Simulation summary

LaFePtGe2 (I-4m2), -1.5% biaxial strain in the (001) plane / DFT-PBE / DOS within ~0.2 eV of EF 1.034 states/eV per atom / degree of spin polarisation around EF -39.94 % / maximum spin magnetic moment on a single atom 2.183 Bohr magnetons / elastic strain energy 4.175 meV per atom / average in-plane normal stress (+ tensile, − compressive) -1.982 GPa
CaCo2Ge2 (I4/mmm), on the lattice of YCo2Ge2 / MS2 / DOS within ~0.2 eV of EF 0.322 states/eV per atom
elemental selenium (Pbam) / DFT (LDA) / DOS within ~0.2 eV of EF 0.450 states/eV per atom / energy difference ΔE with respect to the C2/m phase 0.64 meV per atom
TaMn3Zn4 (Cmmm), +1.5% biaxial strain in the (100) plane / DFT-PBEsol / DOS within ~0.2 eV of EF 0.623 states/eV per atom / degree of spin polarisation around EF -17.92 % / maximum spin magnetic moment on a single atom 2.856 Bohr magnetons / elastic strain energy 1.275 meV per atom / average in-plane normal stress (+ tensile, − compressive) 0.920 GPa
PdNiGeSi (Pmn21), +4.5% biaxial strain in the (001) plane, other dimensions held / DFT-PBE / DOS within ~0.2 eV of EF 0.312 states/eV per atom / elastic strain energy 50.63 meV per atom / average in-plane normal stress (+ tensile, − compressive) 11.05 GPa
Ni2In-type Cu2In / DFT (r2SCAN) / DOS within ~0.2 eV of EF 0.185 states/eV per atom
NbMoSSe3 (P3m1) / DFT-PBEsol / DOS within ~0.2 eV of EF 0.484 states/eV per atom
TiSSe (P-3m1) / r²SCAN+rVV10 / DOS within ~0.2 eV of EF 0.216 states/eV per atom
HgSiN2 (R-3m), at 2.5 GPa / DFT-PBE (remark: doubtful) / DOS within ~0.2 eV of EF 0.078 states/eV per atom
PbHfO2 (R3m) / DFT-PBEsol / DOS within ~0.2 eV of EF 0.357 states/eV per atom / average Fermi velocity 5.786 10⁵ m/s
TiSTe, 2D form, +3% uniaxial strain along a shortest lattice vector / r²SCAN+SOC (remark: doubtful) / DOS within ~0.2 eV of EF 0.239 states/eV per atom
ordered Hf0.5Zr0.5N (P4/mmm), +2% uniaxial strain along [100], other dimensions held / DFT-PBEsol / DOS within ~0.2 eV of EF 0.311 states/eV per atom / average Fermi velocity 10.03 10⁵ m/s / elastic strain energy 6.492 meV per atom / uniaxial stress (tension positive) 9.045 GPa
Bi2FeAlO6 (C2/m) / DFT (LDA) / DOS within ~0.2 eV of EF 0.290 states/eV per atom / degree of spin polarisation around EF -59.89 %
FeCo3 (Pmm2), -3% biaxial strain in the (010) plane / optB86b-vdW / DOS within ~0.2 eV of EF 1.212 states/eV per atom / average Fermi velocity 2.202 10⁵ m/s / degree of spin polarisation around EF -49.26 % / maximum spin magnetic moment on a single atom 2.305 Bohr magnetons
Mg2PbSbBr3 (P4/mmm), at 1 GPa / DFT (LDA) / DOS within ~0.2 eV of EF 0.138 states/eV per atom
KLaTiNbO6 (F-43m) / vdW-DF-C09 / DOS within ~0.2 eV of EF 0.208 states/eV per atom
Ti2NF2Cl (Pmmm) / r²SCAN+rVV10 / DOS within ~0.2 eV of EF 0.400 states/eV per atom
PbZnTe2 (R-3m) / DFT-PBEsol / DOS within ~0.2 eV of EF 0.206 states/eV per atom / average Fermi velocity 6.050 10⁵ m/s
Au2PbPSb (Amm2) / DFT (LDA) / DOS within ~0.2 eV of EF 0.392 states/eV per atom
delta-niobium(III) nitride / DFT-PBE (remark: doubtful) / DOS within ~0.2 eV of EF 0.455 states/eV per atom
TiNiSi2 (P4/mmm), +3% uniaxial strain along [001], other dimensions held / WC / DOS within ~0.2 eV of EF 0.500 states/eV per atom
LaPd2Ge2 (I4/mmm), -4.5% uniaxial strain along [001] / DFT (LDA) / DOS within ~0.2 eV of EF 0.502 states/eV per atom
CdSiAsCl (P3m1), at 6 GPa / rev-vdW-DF2 / DOS within ~0.2 eV of EF 0.360 states/eV per atom
CdIn (Pmmn), -1.5% biaxial strain in the (001) plane / DFT-PBE / DOS within ~0.2 eV of EF 0.406 states/eV per atom
Zr2Ir (I4/mcm) / DFT (r2SCAN) / DOS within ~0.2 eV of EF 0.978 states/eV per atom
Ni3PtSi4 (Pm), -2.4% uniaxial strain along [001] / DFT (r2SCAN) / DOS within ~0.2 eV of EF 0.244 states/eV per atom / elastic strain energy 3.934 meV per atom / uniaxial stress (tension positive) -4.264 GPa
Ti3IrSi4 (Pm), +1% biaxial strain in the (001) plane / LAK / DOS within ~0.2 eV of EF 0.456 states/eV per atom
Ti2SiTe6 (C2/m), +1% biaxial strain in the (001) plane / PBE+D3(BJ) / DOS within ~0.2 eV of EF 0.459 states/eV per atom / average in-plane normal stress (+ tensile, − compressive) 0.948 GPa
HfMoN2 (P-6m2) / SCAN / DOS within ~0.2 eV of EF 0.552 states/eV per atom / average Fermi velocity 2.953 10⁵ m/s
Ge2Al2Te5 (P-3m1), at 2 GPa / SCAN (remark: doubtful) / DOS within ~0.2 eV of EF 0.125 states/eV per atom
L12-ordered CuAu3 / LDA+SOC (remark: doubtful) / DOS within ~0.2 eV of EF 0.276 states/eV per atom / average Fermi velocity 8.457 10⁵ m/s
Ti4ZnGaC2 (P-6m2) / vdW-DF2 / DOS within ~0.2 eV of EF 0.643 states/eV per atom